Calculated properties

Compound  Space group  Case  Theory  Result
AlTi2B6  P6/mmm, #191  (0001) surface  r²SCAN  WF 4.73 eV
AlPtHf  Pnma, #62  -  r²SCAN  shear modulus of elasticity 66 GPa; Young's modulus 176 GPa
arsenic(II) sulfide  C2/c, #15  hydrogen in an interstitial position  the study of a defect (r2SCAN+rVV10, against HSE06's band edges)  E_form (mid-gap Fermi level, growth conditions favoring the defect) 1.59 eV
CaFe2O4-type monocalcium gallate  -  oxygen self-interstitial  the study of a defect in HSE06 (with r2SCAN's lattice and size correction)  donor level below the CBM (HSE06) 4.20 eV; HSE06 acceptor ionisation energy of the defect, measured from the top of the valence band 3.93 eV; HSE06 depth of the defect's deepest level from the nearer band edge 1.16 eV
Ru4Fe2Y3  P-1, #2  -  r2SCAN+rVV10  incompressibility 148 GPa
ordered Zr0.5Ti0.5C  C2/m, #12  NSP calculation  r²SCAN  density ρ 5.80 g/cm³; atomization energy per atom 7.31 eV per atom; density of states at the Fermi energy 0.132 per eV per atom
HfK2Se3  C2/m, #12  -  r2SCAN+rVV10  magnetization M 0.00 μB per atom
ordered Mg0.2Hg0.4Cd0.4Te  Cm, #8  -  r2SCAN+rVV10  volume per atom 34.4 Å³/atom
NbCa35N12Te18  P1, #1  (2-10) surface  r2SCAN+rVV10  E_surf 0.71 J/m2
Bi16AlO39S7F  P1, #1  NSP calculation  HSE06  enthalpy of formation -1.29 eV per atom
Ag2CrF8  P-1  -  r²SCAN  magnetization M 0.00 μB per atom
PaCsO3  Pm-3m, #221  -  r2SCAN+rVV10  enthalpy of formation -3.36 eV per atom